Q: What does r2SCAN+U give for orthorhombic TiMnSb2O8 (space group Cmmm, #65)?
A: The per-atom electron population of the occupied Mn(3d) states is 5.1, the DOS-weighted average of E − E_VBM over occupied Mn 3d states is -2.27 eV, the per-atom electron population of the occupied Ti(3d) states is 1.9, the DOS-weighted average of E − E_VBM over occupied Ti 3d states is -4.90 eV, the per-atom electron population of the occupied Sb(5s) states is 0.7 and the DOS-weighted average of E − E_VBM over occupied Sb 5s states is -9.91 eV.

Q: What does r2SCAN give for tetragonal GaNi9Hf2 (space group P4/mmm, #123)?
A: The per-atom electron population of the occupied Ga(4p) states is 2.5 and the centre of gravity of the occupied Ga 4p states with respect to the Fermi energy is -4.31 eV.